r2SCAN run on ScMn2P2 (I4/mmm) finished: density = 5.30 g/cm³, energy above competing phases = 134 meV/atom, cohesive energy = 4.33 eV/atom, states at Fermi level = 0.37 per eV per atom
PBE run on LaSbTe (I4/mmm) finished: density = 6.81 g/cm³, energy above competing phases = 13 meV/atom, cohesive energy = 4.38 eV/atom, states at Fermi level = 0.24 per eV per atom